Simulation summary

1. tetragonal Mg7Sc (I4/mmm), neutral magnesium vacancy (V_Mg) (next to 12 Mg), 72-atom supercell, Mg-rich conditions: HSE06 (remark: doubtful: it includes the strain energy of another functional's geometry) energy of formation 0.97 eV
2. Hf3TiPd2 (P4mm), neutral Pd vacancy (8-fold site), 24-atom cell, from the pure elements: vdW-DF (remark: doubtful: it includes the strain energy of another functional's geometry) energy of formation 2.18 eV
3. monoclinic Li2ScSe4Y (P2/m), neutral lithium vacancy (V_Li) (site 1 of 2), vs. pure elements, 32 atoms/cell: PET-OMat-S+D3(BJ) (machine-learned potential) energy of formation 2.66 eV
4. monoclinic CdCu2GeSe4 (Pc), neutral copper-on-germanium antisite defect (Cu_Ge), vs. pure elements, 32 atoms/cell: HSE06 (remark: doubtful: it includes the strain energy of another functional's geometry) energy of formation 2.19 eV
5. tetragonal LuO8Si2Ta (I-4m2), neutral oxygen vacancy (V_O) (site 2 of 2), vs. pure elements, 36 atoms/cell: SOGGA (remark: doubtful: it includes the strain energy of another functional's geometry) energy of formation 5.31 eV
6. triclinic AuSrZn11 (P-1), neutral zinc vacancy (V_Zn) (next to 10 Zn), vs. pure elements, 26 atoms/cell: r2SCAN energy of formation 0.76 eV
7. tetragonal Fe3IrSi4Sr4 (P-4m2), neutral silicon vacancy (V_Si) (next to 4 Fe), vs. pure elements, 24 atoms/cell: PBEsol energy of formation 3.57 eV
8. Y2Au2In (P4/mbm), neutral Au vacancy, 30-atom cell, from the pure elements: GAM (remark: doubtful: it includes the strain energy of another functional's geometry) energy of formation 1.36 eV
9. cubic BaInPt4 (F-43m), neutral indium-on-barium antisite defect (In_Ba), vs. pure elements, 24 atoms/cell: MACE-MPA-0 (machine-learned potential) energy of formation 1.65 eV
10. CdZn3Te4 (P-4m2), neutral Cd-on-Te antisite (next to 4 Zn), 32-atom cell, from the pure elements: HSE06 (remark: doubtful: it includes the strain energy of another functional's geometry) energy of formation 3.87 eV
11. tetragonal Ir2Si2Sr (I4/mmm), neutral nitrogen interstitial defect (N_i), vs. pure elements, 25 atoms/cell: PBEsol energy of formation -1.43 eV
12. tetragonal AuBa2InO4 (P4/mmm), neutral indium-on-gold antisite defect (In_Au), vs. pure elements, 32 atoms/cell: MACE-MPA-0 (machine-learned potential) energy of formation 0.10 eV
13. hexagonal B6HfSc2 (P6/mmm), neutral scandium vacancy (V_Sc), vs. pure elements, 27 atoms/cell: WC (remark: doubtful: it includes the strain energy of another functional's geometry) energy of formation 5.64 eV
14. triclinic Ag2SSe3SiSr (P1), neutral selenium vacancy (V_Se) (site 3 of 3), vs. pure elements, 32 atoms/cell: r2SCAN+D3(BJ) energy of formation 2.17 eV
15. InSbSe3, neutral selenium vacancy (V_Se) (next to 1 In and 2 Sb) in a sheet, vs. pure elements, 20 atoms/cell: r2SCAN (remark: doubtful) energy of formation 1.72 eV
16. tetragonal Bi2IO4Yb (P4/mmm), neutral ytterbium vacancy (V_Yb), vs. pure elements, 32 atoms/cell: PBEsol energy of formation 11.13 eV
17. monoclinic GeSiZr3 (C2/m), neutral zirconium vacancy (V_Zr) (next to 2 Ge and 2 Si), vs. pure elements, 30 atoms/cell: r2SCAN energy of formation 3.23 eV
18. orthorhombic Hf2InPt2Sb (Fdd2), neutral indium vacancy (V_In), vs. pure elements, 24 atoms/cell: r2SCAN energy of formation 3.95 eV
19. orthorhombic BGa3P4 (Amm2), neutral interstitial phosphorus (P_i), vs. pure elements, 32 atoms/cell: HSE06 (remark: doubtful: it includes the strain energy of another functional's geometry) energy of formation 1.15 eV
20. triclinic BiInSb2Te6 (P1), neutral tellurium vacancy (V_Te) (site 3 of 6), vs. pure elements, 30 atoms/cell: r2SCAN+D4 (remark: doubtful: it includes the strain energy of another functional's geometry) energy of formation 1.58 eV
21. rhombohedral PSi3Te4Y8 (R-3m), neutral tellurium vacancy (V_Te) (site 2 of 2), vs. pure elements, 32 atoms/cell: PBEsol energy of formation 3.86 eV
22. tetragonal CuTi3 (P4/mmm), neutral copper-on-titanium antisite defect (Cu_Ti) (next to 4 Cu and 8 Ti), 32-atom supercell, Cu-rich conditions: PBEsol energy of formation 0.39 eV
23. Th2Pd2In (P4/mbm), neutral In vacancy, 30-atom cell, from the pure elements: HSE06 (remark: doubtful: it includes the strain energy of another functional's geometry) energy of formation 2.64 eV
24. tetragonal As3GePd4Sr2 (P-4m2), neutral strontium vacancy (V_Sr), vs. pure elements, 30 atoms/cell: PET-OMat-S (machine-learned potential) energy of formation 3.42 eV
25. MgLaScIn (F-43m), neutral Sc-on-La antisite, 32-atom cell, from the pure elements: PBEsol energy of formation 0.24 eV
26. tetragonal Co8Rh (I4/mmm), neutral rhodium-on-cobalt antisite defect (Rh_Co) (next to 11 Co and 1 Rh), 27-atom supercell, Rh-rich conditions: PBEsol energy of formation 0.34 eV
27. tetragonal NiPtW6 (P4/mmm), neutral nickel-on-platinum antisite defect (Ni_Pt), vs. pure elements, 32 atoms/cell: PBEsol energy of formation 0.86 eV
28. hexagonal CuGeSr (P63/mmc), neutral interstitial strontium (Sr_i), vs. pure elements, 24 atoms/cell: r2SCAN+SOC (remark: doubtful) energy of formation 2.97 eV
29. monoclinic As5Ga6InP2 (Cm), neutral gallium-on-phosphorus antisite defect (Ga_P) (next to 2 Ga and 2 In), vs. pure elements, 28 atoms/cell: PET-OMAD-S (machine-learned potential) energy of formation 2.02 eV
30. trigonal Ga3Hf3NiRh2 (P31m), neutral gallium-on-hafnium antisite defect (Ga_Hf), vs. pure elements, 27 atoms/cell: r2SCAN+SOC (remark: doubtful: it includes the strain energy of another functional's geometry) energy of formation 1.60 eV
31. monoclinic CoCNO2H5Cl2 (C2/c), neutral nitrogen vacancy (V_N), vs. pure elements, 48 atoms/cell: r2SCAN+rVV10 (remark: doubtful) energy of formation 3.96 eV
32. orthorhombic Cl8CrLi5 (Cmmm), neutral lithium vacancy (V_Li) (site 2 of 2), vs. pure elements, 28 atoms/cell: MS1 (remark: doubtful: it includes the strain energy of another functional's geometry) energy of formation 4.87 eV